| crystal | space group | functional | remark | formation enthalpy [eV per atom] | observed |
|---|---|---|---|---|---|
| KLaSi4 | Pmmm, #47 | PBEsol | - | -0.24 | - |
| iron diantimonide | Fmmm, #69 | MACE-MPA-0 (machine-learned potential) | not the ground state | 0.16 | FeSb2 (Pnnm): formation enthalpy -15.1 kJ/mol (298 K) |